Q: What does r2SCAN molecular dynamics give for a struck P lattice atom in GaP in F4̄3m (struck atom bonded to 4 Ga, 144 atoms per cell, 0 K, momentum transfer along [0.17 -1 0.01], 48° off the direction to a bonded atom, Ga lying 4.2 Å downrange at a lateral offset of 1.6 Å) (remark: not checked against measurements)?
A: The threshold displacement energy (for any lasting damage) is 16.4 eV and the threshold displacement energy (for a Frenkel pair, not necessarily of the struck atom) is 16.4 eV.

Task: estimate the r2SCAN molecular dynamics result for a struck N lattice atom in BN in F4̄3m (PKA bonded to 4 B, 184-atom supercell, T = 0 K, recoil about 3° off [1̄1̄1̄] and 3° from the direction to a bonded neighbor, impact parameter 0.1 Å with the B atom 1.6 Å ahead) (remark: not checked against measurements).
Answer: threshold displacement energy (for any lasting damage) 93.0 eV and threshold displacement energy (for a Frenkel pair, not necessarily of the struck atom) 93.0 eV